{"formula": "LiBiTi2O6", "sg": "R3", "xc": "PBE+U", "calculated band gap [eV]": 2.8}
{"formula": "InGaN2", "sg": "P4/mmm", "xc": "PBEsol", "shear modulus (Hill average) [GPa]": 114.5, "Young's modulus (Hill average) [GPa]": 286.9, "elastic constant C11 [GPa]": 366.8, "elastic constant C12 [GPa]": 69.91, "elastic constant C13 [GPa]": 140.7, "elastic constant C33 [GPa]": 303.6}
{"formula": "TaWTi", "sg": "P3m1", "xc": "PBE", "density [g/cm³]": 13.01, "mean distance to the nearest neighbour [Å]": 2.706, "lattice constant a [Å]": 3.073, "lattice constant c [Å]": 6.442, "mean distance from the Ti site to its 12 nearest neighbours [Å]": 2.947}
{"formula": "AlGaAs2", "sg": "P-3m1", "xc": "r2SCAN", "remark": "doubtful: it includes the strain energy of another functional's geometry", "formation energy [eV/atom]": -0.1}
{"formula": "MgCoO2", "sg": "Pmn21", "xc": "PBE+U", "remark": "not the ground state", "magnetic moment [μB/atom]": 0.7}
{"formula": "AlGaN2", "sg": "P3m1", "xc": "LDA", "calculated smallest direct gap [eV]": 1.885}
{"formula": "Sn3S2Se", "sg": "C2/m", "case": "-2% uniaxial strain along [001]", "xc": "optB88-vdW", "calculated band gap [eV]": 0.2}
{"formula": "BaNbSb2", "sg": "I4/mmm", "xc": "PBEsol", "remark": "doubtful", "density of states within about 0.2 eV of the Fermi level [states/eV per atom]": 0.569}